Computed values

r2SCAN+rVV10 predicts that the etch step (*O)3SnF + H2O(g) → (*O)2SnF(OH)···*OH (H2O adding across the Sn-O back bond; Sn in place of the reacting Si atom) on SiO₂(101) surface in the α-cristobalite phase with a silanol number of 4.9 OH/nm² (single silanols) (1.63 nm² cell) has a Sn-O distance at the transition state (a bond that the reaction forms) of 2.07 Å, a O-H distance at the transition state (a bond that the reaction forms) of 1.19 Å, a scissile O–H bond length in the transition structure of 1.26 angstrom and a ν_imag(TS) (lower bound) of 870 cm-1.